DFT results

We ran PBEsol on sodium ozonide (Imm2) and found that its DOS within ~0.4 eV of EF is 0.394 states/eV per atom and its maximum zone-centre vibrational frequency of the computational cell is 1079 cm⁻¹.
When Zn3Al (C2/m) (-1% equibiaxial strain in (010)) is calculated with r²SCAN, the computed band-gap energy is 0.00 eV.
We ran vdW-DF-cx on cubic spinel cadmium indium oxide and found that its computed Eg^dir is 0.971 eV.
We ran PBEsol on CoAuNi (I4mm) and found that its DOS within ~0.2 eV of EF is 1.038 states/eV per atom, its average Fermi velocity is 2.719 10⁵ m/s, its electron spin polarization in an energy window around EF is -68.73 %, its VRH shear modulus G is 74.61 GPa, its E_VRH is 199.2 GPa and its elastic tensor component C11 is 327.4 GPa.
When Si2C3 (I-4m2) is calculated with PET-OMat-S (machine-learned potential), the average κL at room temperature is 60.85 W/m-K, the basal-plane (⊥ c) lattice thermal conductivity at room temperature is 66.98 W/m-K and the isotopically pure lattice thermal conductivity κ_pure at room temperature, averaged over x, y and z is 64.25 W/m-K.
When Cu2Zn4GeSi (P-6m2) is calculated with r²SCAN, the E_form is 0.17 eV/atom.
When Al2NP (Pmc2_1) (under 12 GPa pressure) is calculated with r2SCAN+D3(BJ), the computed band-gap energy is 1.04 eV.
When LiScPb2O6 (R3) (uniaxial [11-20] strain of +0.8%) is calculated with DD-RSH-CAM+SOC, the computed Eg^dir is 2.843 eV.
Experiment gives RbI (Fm-3m) a Debye temperature of 103 K (from elastic constants). We ran PET-OMAD-S (machine-learned potential) on rubidium iodide (P6_3/mmc) and found that its elastic Debye temperature θD is 99.22 K.
When Cs5CuSbAs (R3m) is calculated with optPBE-vdW, the mean atomic volume is 42.8 Å3/atom.
When Pd2Ga2Ge (P-3m1) is calculated with vdW-DF3-opt2, the mean atomic volume is 16.7 Å3/atom.
When Ni3InSn2 (P6/mmm) (+3% equibiaxial strain in (0001), other strain components zero) is calculated with LDA, the DOS within ~0.2 eV of EF is 0.393 states/eV per atom.
We ran PBEsol+SOC on Nb2Mn3Si (R-3m) and found that its DOS within ~0.2 eV of EF is 0.975 states/eV per atom, its highest spin moment of any atom is 1.148 μ_B and its magnitude of the largest atomic orbital magnetic moment is 0.002 μ_B.
When KLu2FeO6 (R-3) is calculated with HSE06, the highest spin moment of any atom is 2.857 μ_B.
When CoGe2 (Cmce) is calculated with r2SCAN+SOC, the DOS within ~0.4 eV of EF is 0.391 states/eV per atom.
We ran PET-OMAD-S (machine-learned potential) on HfSe (P-6m2) and found that its mean atomic volume is 18.8 Å3/atom.
When BaCuF4 (P4/mbm) is calculated with MVS, the highest spin moment of any atom is 0.753 μ_B.
We ran DD-r2SCANH on Cs2LiInF6 (P-3m1) (shear strain of +1.5% between the [11-20] and [0001] directions) and found that its computed Eg^dir is 11.21 eV.
We ran mBEEF on OsRu3Se8 (R-3) (remark: doubtful: it includes the strain energy of another functional's geometry) and found that its E_form is -0.33 eV/atom.
We ran PBEsol on CsK2Rb2F5 (C2/m) (uniaxial [001] strain of -3%) and found that its lowest ω_opt(Γ) (< 0 if imaginary) is 50.17 cm⁻¹, its mean high-frequency relative permittivity is 2.185 and its long-wavelength index of refraction (isotropic average) is 1.478.
When SrRuSn3 (I4mm) is calculated with PBEsol, the product of resistivity and electron mean free path along the c direction is 16.42 10⁻¹⁶ Ω m².
We ran PET-OMat-S (machine-learned potential) on Ru10SiGe (C2/m) and found that its E_form is 0.04 eV/atom.
We ran MS2 on PtN2O2 (R-3m) and found that its computed Eg^dir is 2.637 eV.
When Cu3In2Ge (P6/mmm) (lattice parameters set to Ni3In2Ge values) is calculated with r²SCAN (remark: without LO-TO splitting), the highest-frequency Γ mode without LO–TO splitting is 284 cm⁻¹.